{"formula": "Si(100)-(2×1) with one OH and one H per dimer, all OH on the same side of the dimer row", "case": "reaction O-H* + O-SiH2Cl* → (O)2SiH2* + HCl (later ligand exchange; following O-H* + SiH2Cl2 → O-SiH2Cl* + HCl; the grafted Si is bonded to one O of the surface), A = 1.18 nm² per surface cell", "xc": "ωB97M-V//r2SCAN+rVV10", "remark": "r2SCAN+rVV10 missed its lab check on barriers", "activation energy [eV]": 1.10, "ΔE‡_rev (adsorbed products) [eV]": 0.84}
{"formula": "the gas-phase ligand exchange Zn(CH3)2 + Zn(C2H5)2 → Zn(C2H5)(CH3) + Zn(C2H5)(CH3)", "xc": "PBE0-D3(BJ)//ωB97X-D3(BJ)", "remark": "not checked against measurements", "activation enthalpy ΔH‡ at 298 K for the singlet pathway from isolated reactants [kJ/mol]": 9.9}
{"formula": "gaseous MoOBr", "xc": "r2SCAN-D4//PBE0-D3(BJ)", "energy of the broken-symmetry doublet relative to the quartet [kJ/mol]": 44.1}
{"formula": "W native oxide, modeled as a-WO₃ with 4.1 OH/nm²", "case": "reaction MoO2(acac)2 → MoO2(acac)* + acac* (MoO2(acac)2 = bis(acetylacetonato)dioxomolybdenum), A = 1.46 nm², P = 10 Pa", "xc": "transition-state theory on HSE06-D3(BJ)//r2SCAN+rVV10", "remark": "r2SCAN+rVV10 missed its lab check on sticking probabilities; from a constrained structure, not a true saddle; one patch of a glass that a learned potential made; with estimated vibrations", "Arrhenius activation energy of the reaction from the adsorbed state at 250 °C [eV]": 2.04, "log10 of the forward rate constant from the adsorbed state (s⁻¹) at 250 °C": -8.6, "log10 of the backward rate constant (s⁻¹) at 250 °C": -9.6, "log10 of the reaction probability per surface collision at 250 °C": -14.7}